DFT results

Crystal, System, Method, Remark, Result
sapphire (Al2O3), "point defect Zn_Al, charge 0, spin 1/2, about C1 symmetry, nucleus: O with 3 Al at 1.83 to 1.94 Å and 1 Zn at 2.12 Å, 2.6 Å from the atom with the most spin", HSE06 hybrid DFT, -, ¹⁷O principal hyperfine coupling constant (smallest in magnitude) 5.98 MHz; ¹⁷O HFC principal value A_ii (second largest in magnitude) 6.25 MHz; largest-magnitude principal value of the ¹⁷O hyperfine tensor -14.2 MHz; core spin-polarisation contribution to A_iso(¹⁷O) 5.36 MHz
amorphous SiO2 with 4.1 OH per nm², "reaction O-H* + SiMe3(NMe2) → O-SiMe3* + HNMe2 (SiMe3(NMe2) = (dimethylamino)trimethylsilane), 1.45 nm² cell, gas at 10 Pa", transition-state theory on r²SCAN+rVV10, not checked against measurements; one patch of a glass that a learned potential made; the slab has a lower form, "E_a,des of the gaseous product at 250 °C (Arrhenius) 0.41 eV; base-10 logarithm of the Arrhenius A factor for release of the gaseous product from the surface, in s⁻¹, at 250 °C 15.8; log10 k_des (k_des in s⁻¹) for the gaseous product at 250 °C 11.8"